DFT results

ωB97M-V//r2SCAN+rVV10 run on WF6 adsorbed on a bare MgO(100) slab, 0.71 intact molecules per nm² (remark: not checked against measurements; a bond of the surface opens) finished: adsorption energy, negative when adsorption is favourable = -2.20 eV
transition-state theory on r2SCAN+rVV10 run on Ge(001) surface with a 2×1 surface unit cell and Cl termination, reaction H2(g) + Cl* → H* + HCl(g) (exchange with a surface group; the two bonds swap partners) at a surface Sn atom next to Ge, A = 2.56 nm² per surface cell (remark: not checked against measurements) finished: log10 of the rate in s⁻¹ per unoccupied site for gas-phase reactant at 1 Torr crossing the barrier at 300 °C = -10.0, log10 of the rate in s⁻¹ per unoccupied site for gas-phase reactant at 1 Torr crossing the barrier at 400 °C = -7.9, log10 of the rate in s⁻¹ per unoccupied site for gas-phase reactant at 1 Torr crossing the barrier at 500 °C = -6.3
PBEsol ΔSCF on r2SCAN+rVV10 geometries run on a-Al2O3 functionalized with OH at 7.2 groups/nm², O atom (in C2H4O; bonded to C, and to 2 Al of the surface) of reacted MeCHO (bonded to the surface, from which H2O came loose), adsorption density 0.90 nm⁻² (remark: not checked against measurements; one small patch, and a learned potential made the glass; the surface is metastable, as it has a lower form; other products may be lower) finished: core-level O 1s binding-energy shift (relative to O bonded to C in gaseous MeCHO) = -1.54 eV
GGA-PBEsol run on cubic cobalt disilicide (#225), Cl interstitial (Cl_i) (remark: not checked against measurements; a host atom left its site as it relaxed; may depend on the cell's size) finished: E_f − E_f,min for Cl sites, Co-rich limit bounded by zero native defect formation energy = 2.50 eV, E_f − E_f,min for Cl sites, Si-rich limit bounded by zero native defect formation energy = 3.22 eV, relative formation energy of Cl (most stable site = 0) at chemical potentials midway between the two limits = 2.80 eV
LDA run on perovskite-phase SrTiO3 with Ca occupying 4 of the Sr sites in 8 formula units, one quasi-random cell, (110) film clamped to the lattice of SrRuO3, space group Pm (remark: not checked against measurements; the perovskite cell's tilts and polarity may come from its cation order; functionals give different space groups; for one orientation of the dopants) finished: strain energy E_strain relative to the zero-stress cell = 19.5 meV per formula unit
optB88-vdW//rev-vdW-DF2 run on N2H4 adsorbate on Cu(111) (remark: the same calculation in rev-vdW-DF2 missed its lab check) finished: surface binding energy of the adsorbate, E_b (negative if bound) = -0.83 eV, formation energy referenced to gas-phase NH3 and H2 = 1.05 eV
r2SCAN on HSE06 geometries run on silicon, vacancy-S pair (V_Si–S_Si), charge -1, spin 1/2, about Cs symmetry, nucleus: Si with 4 Si at 2.36 to 2.38 Å, 6.24 Å from the atom with the most spin, mean of 2 alike (remark: sensitive to the k-mesh) finished: local spin population from Voronoi analysis = 0.016 electrons
ωB97M-V//ωB97X-D3(BJ) run on gas-phase dissociation TiMeCl2⁺ → TiMeCl + Cl⁺ (remark: not checked against measurements) finished: reaction energy for dissociation at 0 K = 9.31 eV
B3LYP-D4/C-PCM with no outer waters run on [Cd(C2H4O7P2)(H2O)4]²⁻ anion in water, distorted octahedral, singlet, ligand bound by 2 phosphoryl O, protonated at alcohol O; ligand, in any protonation state: 1-hydroxyethane-1,1-diphosphonate finished: highest harmonic vibrational frequency = 3825 cm^-1
PBE0-D3(BJ)//ωB97X-D3(BJ) run on gas-phase EI fragmentation YI3 + e⁻ → [YI2]⁺ + I + 2e⁻ (remark: not checked against measurements) finished: thermochemical threshold at 0 K = 10.29 eV
rev-vdW-DF2 run on CH3CO adsorbate on Ir(111) finished: Bader charge on the adsorbate (net) = -0.19 e, work function change upon adsorption at one adsorbate per 1.03 nm² = -0.58 eV, highest harmonic vibrational frequency of the adsorbate = 3039 cm^-1
B2GP-PLYP-D3(BJ)//ωB97X-D3(BJ) run on O-loss channel forming FeO⁻ in DEA to gaseous FeO2 (remark: not checked against measurements; a ground state's spin is unsure) finished: thermochemical threshold at 0 K = 2.38 eV
rev-vdW-DF2//r2SCAN+rVV10 run on Zr(NEtMe)4 adsorbed on amorphous InGaZnO4 with 6.9 OH per nm², 0.43 intact molecules per nm² (remark: not checked against measurements; one small patch, and a learned potential made the glass; the surface is metastable, as it has a lower form; at best metastable, as a reacted form is lower in r2SCAN+rVV10) finished: adsorption energy, negative when adsorption is favourable = -1.83 eV
r²SCAN run on cubic platinum dialuminide (#225), cubic fluorite phase, [100] tensile loading, zero lateral and shear stresses (remark: past the first instability in r2SCAN) finished: true stress σ at a tensile strain of 25% = 21.4 GPa, true stress σ at a tensile strain of 27.5% = 23.7 GPa, true stress σ at a tensile strain of 30% = 26.1 GPa, true stress σ at a tensile strain of 32.5% = 28.6 GPa, true stress σ at a tensile strain of 35% = 30.9 GPa, true stress σ at a tensile strain of 37.5% = 32.9 GPa
DD-PBE0 on HSE06 geometries run on HfZrO4 (Pc), Cu on Hf's site, polar orthorhombic phase, Hf and Zr in alternate (001) planes, charge +2, spin 3/2, about C1 symmetry, nucleus: O with 1 Hf at 2.04 Å, 1 Zr at 2.15 Å and 1 O at 2.31 Å, 2.88 Å from the atom with the most spin (remark: a lower, rearranged state exists) finished: Fermi contact hyperfine coupling a_iso of ¹⁷O = -12.8 MHz, axial component of the ¹⁷O hyperfine tensor, (A∥ − A_iso)/2 = -36.0 MHz, ¹⁷O quadrupole coupling constant = -11.5 MHz, local spin population from Voronoi analysis = 0.692 electrons
r2SCAN+rVV10 run on antipolar orthorhombic (Pbca) ZrO2 doped with 6.25 cat.% Y, charge-compensated by oxygen vacancies on 1.56% of the O sites, coherent with the (001) plane of the polar phase at +3% biaxial strain, in its own most stable orientation, one SQS supercell (Zr30Y2O63) finished: mean Y charge state from Bader partitioning, positive for electron loss = 2.24 e, mean Zr charge state from Bader partitioning, positive for electron loss = 2.68 e, mean O charge state from Bader partitioning, positive for electron loss = -1.35 e
HISS run on fluorine substituting for oxygen in amorphous indium gallium zinc oxide (In:Ga:Zn = 10:1:1), O site originally coordinated by three In atoms at 2.07, 2.10 and 2.16 Å (remark: a learned potential made the glass; not checked against measurements; one site in one model) finished: reaction energy for filling the oxygen vacancy with ½F2 (charge state 0 → +1, Fermi level at the CBM, negative if favorable) = -4.98 eV, reaction energy for filling the oxygen vacancy with ½F2 (charge state +2 → +1, Fermi level at the CBM, negative if favorable) = -4.91 eV
GGA-PBEsol run on cubic aluminum (#225), under uniaxial tension along [221], all other stress components relaxed (remark: the same calculation in r2SCAN missed its lab check) finished: tensile σ_ideal (first true-stress peak) = 5.79 GPa
transition-state theory on r2SCAN+rVV10 run on clean Ru(0001), reaction Ru(chd)(CO)3 → C9H7O3Ru* + H* (by C-H scission; Ru(chd)(CO)3 = tricarbonyl(1,3-cyclohexadiene)ruthenium) at a full inhibitor layer of 3-hexyne (bound by hexyne → C6H9* + ½ H2; 3.2 per nm²), less one molecule per cell,, surface cell area 1.57 nm², p = 10 Pa (remark: not checked against measurements; with estimated vibrations) finished: log10 of the pre-exponential factor for the reaction from the adsorbed state in s⁻¹ at 250 °C = 10.2, log10 of the first-order rate constant for reaction of the adsorbed species, in s⁻¹, at 250 °C = -0.6
HSE run on polar orthorhombic ZrO2 (space group 29) with cation-site Co at 9.38% and compensating O vacancies on 4.69% of the O sublattice, cell and ions relaxed to zero stress, single Zr29Co3O61 SQS cell, single-domain state, 1 along the long axis, 3 along P measured from the fluorite phase (remark: not checked against measurements) finished: elastic stiffness constant C44 = 67 GPa, elastic stiffness constant C55 = 66 GPa, elastic stiffness constant C66 = 88 GPa
HSE run on substitutional Na on the W site in freestanding 2H-WSe2 monolayer (remark: the spin is unsure; such sites, shapes and spins missed their lab check) finished: M_tot (spin only, q = -1) = 2 Bohr magnetons, M_tot (spin only, q = -2) = 1 Bohr magnetons
PBE0-D3(BJ)//ωB97X-D3(BJ) run on the gas-phase ion-pair formation e⁻ + Ir(EtCp)(cod) → Ir(EtCp)⁻ + cod⁺ + e⁻, cod: 1,5-cyclooctadiene (remark: not checked against measurements) finished: thermochemical threshold at 0 K = 12.61 eV
r2SCAN+rVV10 run on disordered RuO2/Ru(0001) with 3.8 OH nm⁻², a stand-in for ruthenium's native oxide, reaction MoCl5 → MoCl4* + Cl* at a full inhibitor layer of (dimethylamino)trimethylsilane (bound by SiMe3(NMe2) + H* → SiC3H9* + C2H7N; 2.5 per nm²), A = 1.57 nm² per cell (remark: not checked against measurements; one patch of a glass that a learned potential made) finished: energy of the adsorbed products relative to the separated reactants = -0.57 eV
r2SCAN+rVV10//rev-vdW-DF2 run on elementary step CH3N(C)CH2CN(CH3)CH3* + O* → CH3N(C)CH2CN(CH2)CH3* + OH* on Ni(111) (remark: the same calculation in rev-vdW-DF2 missed its lab check) finished: activation energy relative to the separately adsorbed reactants = 1.31 eV